DFT results

When HfO2 in the tetragonal P42/nmc phase with 9.38% yttrium and 9.38% phosphorus substitution on the cation sublattice (unstressed, disorder represented by a single Hf26Y3P3O64 quasirandom cell) is calculated with LDA (remark: not checked against measurements; the tetragonal cell is distorted, and is tetragonal only on average; the cell is held, and may deform if free), the direction-averaged optical permittivity is 4.88. We ran harmonic transition-state theory on RPBE//rev-vdW-DF2 on the conversion of the adsorbed aluminum complex Al(acac)I2 to AlI2* and acac* on CoAl(110) terminated by a plane of aluminum and cobalt atoms (acac: acetylacetonate) (remark: a bond is so stretched that an adsorbate may be little more than its pieces; the program warned about an electronic state; the barrier may be far too high, as the path may not begin at the reactant's lowest pose) and found that its log10(k_rev/s⁻¹) at 300 °C, per site at unit coverages is 6.1. When shandite-type Ni3Sn2S2 (DFT-r2SCAN optimised crystal structure) is calculated with LAK + Boltzmann transport with a constant mean free path (remark: the same calculation in r2SCAN missed its lab check), the ordinary Hall effect (OHE) coefficient in a weak a-axis magnetic field at 295 K (negative for electrons) is -1.27 ×10⁻¹⁰ m³/C, the low-field ordinary Hall coefficient R_H at 295 K for B ∥ c is -3.56 ×10⁻¹⁰ m³/C and the ordinary Hall effect (OHE) coefficient averaged over orientations at 295 K (weak field, negative for electrons) is -2.03 ×10⁻¹⁰ m³/C. When Ge on Ti's site in anatase TiO2 (I41/amd) (in its lowest form at each charge) is calculated with HSE06 (remark: not checked against measurements), the defect relaxation volume in charge state +1 at E_F = E_VBM is -0.3 Å³ and the V_rel (q = +1, E_F = CBM) is -0.5 Å³. When single hydrogen atom at an oxygen vacancy site in amorphous In-Ga-Zn oxide, cation ratio In:Ga:Zn = 1:3:6 (site-averaged, E_F at the CBM, relative to ½O2 and ½H2) is calculated with DD-PBE0 (remark: a learned potential made the glass; not checked against measurements), the formation energy in charge state +1 is 3.87 eV. When the reaction Ru(EtCp)(dmpd) → Ru(dmpd)* + EtCp* (Ru(EtCp)(dmpd) = (2,4-dimethylpentadienyl)(ethylcyclopentadienyl)ruthenium) at a full inhibitor layer of pyridine (bound by pyridine → C5H4N* + ½ H2; 4.5 per nm²), less one molecule per cell, on bare TiN(100) surface (1.78 nm² supercell, gas pressure 10 Pa) is calculated with transition-state theory on r2SCAN+rVV10 (remark: not checked against measurements; from a constrained structure, not a true saddle; with estimated vibrations), the log10 γ (γ = reaction probability per collision) at 250 °C is -59.1. We ran rev-vdW-DF2//r2SCAN+rVV10 on the reaction BH3(g) + H* → BH2* + H2(g) (exchange with a surface group; the two bonds swap partners) at a surface Si atom on H-covered Si(001)-2×1, strained by −1.5% in its plane (2.29 nm² surface cell) (remark: not checked against measurements) and found that its adsorption energy before reaction (negative if bound) is -0.81 eV, its energy of reaction between isolated reactants and isolated products is -0.10 eV, its E_rxn with the gaseous product still adsorbed, relative to the separated reactants is -0.13 eV and its energy of desorption of the gaseous product is 0.03 eV. When an O atom (neighbours Ga at 1.87 Å (which has 4 O), Ga at 2.04 Å (4 O), In at 2.16 Å (4 O); 1.81 Å from the defect) at an O vacancy (charge +2; the missing O was bonded to 3 In and 1 Ga; nearest metals Ga at 2.1 Å, In at 2.3 Å, In at 2.6 Å, In at 2.6 Å and Ga at 3.3 Å) in reduced-density amorphous InGaZnO4 (ρ = 5.53 g cm⁻³) (broadening width 1 eV, energies corrected to reproduce the experimental peak in ZnO) is calculated with r2SCAN with half a core hole (remark: not checked against measurements; a learned potential made the glass; includes a lasting rearrangement of the glass), the cross section at the 1st of 3 maxima in the O K-edge NEXAFS spectrum is 1.44 Mb, the O K-edge XAS peak cross-section (peak 2 of 3) is 0.99 Mb and the O K-edge XAS peak height (absolute cross section, 3rd of 3 peaks) is 0.55 Mb. When the ionizing collision of an electron with a free P(O)H molecule producing PH + O⁺ + 2e is calculated with CCSD(T)//ωB97X-D3(BJ) (remark: not checked against measurements), the thermodynamic energy threshold E_thr at 0 K is 19.30 eV. When an O atom (bonded to 3 In and 1 Zn at 1.96 to 2.41 Å) in a-InZnO (In:Zn = 2:1) (defect-free quenched configuration #1) is calculated with r2SCAN (remark: such values missed their lab check; a learned potential made the glass), the ¹⁷O QCC (C_Q) is 3.32 MHz and the quadrupole asymmetry parameter η is 0.64. We ran harmonic transition-state theory on rev-vdW-DF2 on the elementary step CH2CO* → CH2* + CO* on Ni-terminated δ-phase Ni2Si(100) (b < a < c setting) (remark: this method missed its lab check on barriers) and found that its base-10 logarithm of the forward reaction rate constant in s⁻¹ at 200 °C is 11.4, its base-10 logarithm of the forward reaction rate constant in s⁻¹ at 300 °C is 11.7, its base-10 logarithm of the forward reaction rate constant in s⁻¹ at 400 °C is 11.9, its log10(k_rev/s⁻¹) at 300 °C, per site at unit coverages is 6.1 and its log10 of the probability of reaction per surface impingement from the gas at 300 °C is 0.0. We ran ωB97M-V//r2SCAN+rVV10 on the reaction Si2H6(g) + H* → SiH3* + SiH4(g) (exchange with a surface group; the two bonds swap partners) at a surface Ge atom next to Ge on H-terminated Si(001)-(2×1) (2.36 nm² surface cell) (remark: not checked against measurements) and found that its activation energy from the adsorbed state is 2.58 eV, its E_TS − E(separated reactants) is 2.09 eV, its E_a,rev (from adsorbed products) is 2.85 eV and its overall barrier height, largest energy difference between any state and a later, higher one, counting desorption is 2.58 eV. We ran RPBE//rev-vdW-DF2 on the Ti(C6H6) adsorbate on (021)-oriented C49 TiSi2 terminated by its Si plane (lattice constants a < c < b) (remark: the same calculation in rev-vdW-DF2 missed its lab check) and found that its E_form (ref. Ti(s), CH4(g), H2(g)) is 5.41 eV. We ran r2SCAN ΔSCF on r2SCAN+rVV10 geometries on an O atom (in C2H8AlHfO3; bonded to Al and Hf; accepting an H bond from O) of the adsorbed product of the step Hf-O-H* + AlMe3 → Hf-O-AlMe2* + CH4 (earlier: HfCl4 binds at O-H and loses Cl as HCl, then H2O replaces the grafted group's Cl with OH, releasing HCl (three times)) on α-cristobalite SiO2(101) with 4.9 single silanols per nm² (coverage 0.61 per nm²) (remark: not checked against measurements; the product may have lower forms) and found that its O 1s BE shift from O with 2 bonded H neighbors in H2O vapor is -3.88 eV, its O 1s BE shift, initial-state part (reference: O bonded to 2 H in gas-phase H2O) is -0.57 eV and its final-state contribution to the O 1s core-level shift relative to O bonded to 2 H in gas-phase H2O is -3.31 eV. We ran rev-vdW-DF2 on CNH2 adsorbed on Mo/N-terminated β-Mo2N(001) and found that its Bader charge on the adsorbate (net) is -0.87 e, its change in work function due to adsorption of one adsorbate per 1.08 nm² is -0.44 eV and its largest harmonic frequency of the adsorbed species is 3410 1/cm. We ran PBEsol on Mn on Ni's site in B2 NiAl (Pm-3m) (remark: not checked against measurements) and found that its V_rel is 0.6 Å³, its local magnetic moment on the solute atom is 0.0 μB, its change in total magnetic moment due to the defect is 0.0 μB, its strain derivative of the formation energy under tensile biaxial strain in the (001) plane is -4 meV/% and its dE_f/dε (uniaxial stress ∥ [100], tensile ε > 0) is -1 meV/%.